TASK gives orthorhombic Al1 Ga1 In2 N4 in Cmmm a calculated smallest direct gap of 1.840 eV.
DSH gives tetragonal Cu1 Ga1 Mg2 Se4 in I-42m (lattice fixed to that of Mg2CuGaS4) a calculated smallest direct gap of 3.479 eV.
evGW0@r2SCAN predicts that monoclinic O3 Sn2 in C2/m ((001)-plane biaxial strain: +1%) has a calculated smallest direct gap of 3.364 eV.
r2SCANh+SOC predicts that MgZnIn4O8 in F-43m (-2.25% uniaxial strain along [111], other dimensions held) has a calculated smallest direct gap of 3.170 eV.
r2SCAN gives rhombohedral Ca2 Hg1 O3 in R-3m a calculated smallest direct gap of 3.122 eV.
HSE06 gives trigonal Pt2 S1 Se5 Sn1 in P3m1 a calculated smallest direct gap of 1.386 eV.
HSE06 predicts that anhydrite (CaSO4) has a calculated smallest direct gap of 8.602 eV.
As measured, BeO (P63mc) has a band gap of 10.5 eV (300 K, average over anisotropy). LDA predicts that BeO in Pm-3n has a calculated smallest direct gap of 5.386 eV.
HSE06 gives Sr4SSe3 in R-3m a calculated smallest direct gap of 3.725 eV.
vdW-DF3-opt1 gives monoclinic Ba1 C2 in C2/m (lattice fixed to that of CaC2) (remark: doubtful: a control may not isolate what it is meant to, or may not be quite as described) a calculated smallest direct gap of 0.963 eV.
GW (G₀W₀@HSE06) gives cubic Ba4 O1 Te3 in Pm-3m a calculated smallest direct gap of 1.726 eV.
CAM-B3LYP predicts that rhombohedral Cd3 Mg1 Se1 Te3 in R3m has a calculated smallest direct gap of 4.021 eV.